HfMoFe4 [No. 186] was studied in PET-OMat-S (machine-learned potential), where its mean atomic volume equals 13 Å³/atom.